Calculated properties

* gas-phase dissociative ionization e⁻ + Ti(allyl)Cl3 → Ti(allyl)Cl2 + Cl⁺ + 2 e⁻: B2GP-PLYP-D3(BJ)//ωB97X-D3(BJ) (remark: not checked against measurements) thermodynamic energy threshold E_thr at 0 K 16.60 eV
* the gas-phase dissociative electron attachment e⁻ + Ta(NtBu)(NEt2) → Ta(NtBu)⁻ + NEt2: B2GP-PLYP-D3(BJ)//ωB97X-D3(BJ) (remark: not checked against measurements; spin-contaminated) thermodynamic energy threshold E_thr at 0 K 3.66 eV
* the gas-phase dissociative electron attachment e⁻ + CH2FCF2 → CF2 + CH2F⁻, parent molecule: 1,1,2-trifluoroethyl radical: r2SCAN-D4//ωB97X-D3(BJ) (remark: not checked against measurements) thermodynamic energy threshold E_thr at 0 K 2.57 eV
* gas-phase dissociative electron attachment e⁻ + InH2(OEt) → InH2 + OEt⁻: r2SCAN-D4//ωB97X-D3(BJ) (remark: not checked against measurements) thermodynamic energy threshold E_thr at 0 K 1.61 eV